Compound  Symmetry  Method  Result  measured
Ba4MgTiNb2O12  #166  DFT (r2SCAN)  density 6.17 g/cm³; energy above competing phases 2 meV/atom; cohesive energy 6.34 eV/atom  -
CuNb2HS4  #51  DFT (r2SCAN)  density 4.38 g/cm³; energy above competing phases 48 meV/atom; cohesive energy 4.81 eV/atom  -
barium germanate (BaGeO3)  #185  DFT (r2SCAN)  density 6.00 g/cm³; energy above competing phases 107 meV/atom; cohesive energy 5.28 eV/atom  BaGeO3 (hexagonal): density 4.73 g/cm³
NiBeSi (nickel beryllium silicide)  #131  DFT (r2SCAN)  density 4.48 g/cm³; cohesive energy 4.59 eV/atom; states at Fermi level 0.375 per eV per atom  -
BeFeSiO4  R3  r2SCAN+U  density 3.47 g/cm³; energy above competing phases 23 meV/atom  -
ZnIn3AsSe4  #160  r2SCAN+rVV10  density 5.07 g/cm³; energy above competing phases 17 meV/atom; cohesive energy 3.25 eV/atom  -
rock-salt MgSe  Fm-3m  DFT (r2SCAN)  density 4.20 g/cm³; energy above competing phases 14 meV/atom; cohesive energy 3.58 eV/atom  density 4.21 g/cm³ (rock salt); MgSe (phase not stated): cohesive energy 662 kJ/mol (heats of formation)
Cs2SrO2 (cesium strontium oxide)  #72  DFT (r2SCAN)  density 4.75 g/cm³; energy above competing phases 96 meV/atom; cohesive energy 3.53 eV/atom  -
CH3NH3Na2InSi(BF4)2F6  R3m  r2SCAN+rVV10  density 2.60 g/cm³; cohesive energy 4.51 eV/atom  -
tetragonal lead titanate  #99  DFT (r2SCAN)  density 7.60 g/cm³; energy above competing phases -27 meV/atom; cohesive energy 5.75 eV/atom  density 7.9 g/cm³ (single crystal)
FeGaRh2O6 (iron gallium rhodium oxide)  #7  r2SCAN+U  density 6.91 g/cm³; energy above competing phases 18 meV/atom  -
ordered Cs0.5Li0.5BeI2Br  #1  r2SCAN+rVV10  density 4.15 g/cm³; energy above competing phases 17 meV/atom; cohesive energy 3.07 eV/atom  -
Sc3MnCo4Ru4Al4  #215  DFT (r2SCAN)  density 7.09 g/cm³; energy above competing phases 42 meV/atom; cohesive energy 5.11 eV/atom; states at Fermi level 0.63 per eV per atom  -
CaPt2Be2 intermetallic  #139  DFT (r2SCAN)  density 9.51 g/cm³; energy above competing phases 84 meV/atom; cohesive energy 4.96 eV/atom; states at Fermi level 0.38 per eV per atom  -
Ca2Y3Te4Cl2  #164  r2SCAN+rVV10  density 4.91 g/cm³; energy above competing phases 41 meV/atom; cohesive energy 4.67 eV/atom; states at Fermi level 0.40 per eV per atom  -
Sc4TiNb4N2 (scandium titanium niobium nitride)  #139  DFT (r2SCAN)  density 5.73 g/cm³; energy above competing phases 83 meV/atom; cohesive energy 5.82 eV/atom; states at Fermi level 0.93 per eV per atom  -
ErCl3  C2/m  r2SCAN+rVV10  density 3.92 g/cm³; energy above competing phases 12 meV/atom  density 3.77 g/cm³
PdGeO4  P2/m  DFT (r2SCAN)  density 6.75 g/cm³; energy above competing phases 38 meV/atom; cohesive energy 4.29 eV/atom  -
CuCmO2  P63/mmc  r2SCAN+U  density 8.44 g/cm³; energy above competing phases 31 meV/atom  -
Ba3SrGa3Al3O12Te  R3  DFT (r2SCAN)  density 4.08 g/cm³; energy above competing phases 23 meV/atom; cohesive energy 5.57 eV/atom  -
CeVO4  I41/amd  r2SCAN+U  density 4.79 g/cm³; energy above competing phases -38 meV/atom  density 4.8 g/cm³ (wakefieldite, zircon type, calculated from X-ray cell, natural mineral with small Pb content)
Hf6C3N4  R3  DFT (r2SCAN)  density 11.53 g/cm³; energy above competing phases 201 meV/atom; cohesive energy 7.53 eV/atom  -
MnTe5 (manganese telluride)  #65  r2SCAN+rVV10  density 6.26 g/cm³; energy above competing phases 56 meV/atom; cohesive energy 2.81 eV/atom; states at Fermi level 0.26 per eV per atom  -
(SF3)(BF4)  P212121  rev-vdW-DF2  density 2.07 g/cm³; energy above competing phases 17 meV/atom  -
spinel zinc thioaluminate  -  r2SCAN+rVV10  density 3.30 g/cm³; energy above competing phases -40 meV/atom; cohesive energy 4.28 eV/atom  density 3.28 g/cm³ (spinel, X-ray density)
tetragonal BiOI  P4/nmm  r2SCAN+rVV10  density 7.94 g/cm³; energy above competing phases -45 meV/atom; cohesive energy 3.38 eV/atom  density 7.92 g/cm³ (tetragonal, 298 K)
CrNiAl2 intermetallic  #123  DFT (r2SCAN)  density 5.18 g/cm³; energy above competing phases 40 meV/atom; cohesive energy 4.25 eV/atom; states at Fermi level 0.38 per eV per atom  -
B2AsP  #160  r2SCAN+rVV10  density 4.20 g/cm³; energy above competing phases 25 meV/atom; cohesive energy 5.09 eV/atom  -
CaC6 (calcium carbide)  #166  DFT (r2SCAN)  density 2.57 g/cm³; energy above competing phases 37 meV/atom; cohesive energy 6.89 eV/atom; states at Fermi level 0.20 per eV per atom  -
Ga2Se5 (gallium selenide)  #87  r2SCAN+rVV10  density 5.21 g/cm³; energy above competing phases 39 meV/atom; cohesive energy 3.25 eV/atom  -
NiCuBe6 intermetallic  #225  DFT (r2SCAN)  density 4.26 g/cm³; energy above competing phases 72 meV/atom; cohesive energy 4.07 eV/atom; states at Fermi level 0.25 per eV per atom  -
HfMoTe2S2  #164  rev-vdW-DF2  density 6.90 g/cm³; energy above competing phases 6 meV/atom; states at Fermi level 0.11 per eV per atom  -